Calculated properties

Crystal	System	Theory	Remark	Result
CH3OH(ads) → CH3(ads) + OH(ads) on ethylbenzene-precovered Mo(110) (1.7 PhEt per nm²)	1.75 nm² cell, PhEt: ethylbenzene	optB88-vdW//rev-vdW-DF2	the same calculation in rev-vdW-DF2 missed its lab check on clean surfaces' barriers; the search may have missed a lower arrangement of the layer	activation barrier from the adsorbed reactant 0.98 eV; reverse activation barrier from the separately adsorbed products 2.87 eV; energy of the transition state relative to the gas-phase reactant 0.31 eV
the reaction Ru(C2H5)Cp(CO)2* → Ru(C2H5)(CO)2* + (Cp)* on Ru(0001) precovered with 3.1 C2H5 per nm²	1.59 nm² cell	RPBE//rev-vdW-DF2	the barrier may be too high, as the path starts above the reactants' lowest state; the path may rise further; only an estimate, as no saddle converged; the reactant is unbound in this method, so this means little	activation barrier from the adsorbed reactant 0.97 eV
reaction AlCl3* → AlCl2* + Cl* on Al-terminated RuAl(100) precovered with 1.9 dmbd per nm²	1.61 nm² cell, dmbd: 2,3-dimethylbutadiene	rev-vdW-DF2	this method missed its lab check on clean surfaces' barriers; the saddle has no imaginary mode on a rigid slab; the layer rearranges into a higher form than its reference, and a lower one may exist	activation barrier from the adsorbed reactant 1.05 eV; energy of the transition state relative to the gas-phase reactant -1.45 eV
COOH* dissociation to CO* + OH* on NiAl(100)-Al	-	r²SCAN+rVV10//rev-vdW-DF2	the same calculation in rev-vdW-DF2 missed its lab check	activation barrier from the adsorbed reactant 0.62 eV